Simulation summary

Crystal; Symmetry; Method; Result
Ga5NP3As; Imm2, no. 44; DFT-HSE06; "calculated smallest valence-to-conduction band gap at the same k-point 1.289 eV; harmonic mean of the directional hole effective masses 0.227 m₀"
KScO2; R3m; RS-DDH; calculated smallest valence-to-conduction band gap at the same k-point 6.849 eV